We ran r²SCAN+rVV10 on a surface Ir atom (bonded to 9 Ir, and to W of the adsorbate; level with the adsorbate-free surface's top heavy atom) beside reacted WCl6 (split into Cl5W (on Ir) and Cl (on Ir)) on Ir(111) (clean surface) (at a coverage of 0.98/nm²) (remark: other products may be lower) and found that its min. Ir-Ir bond distance is 2.69 Å, its longest Ir–Ir bond is 2.78 Å and its distance from surface Ir to the bonded W atom of the adsorbate is 2.47 Å.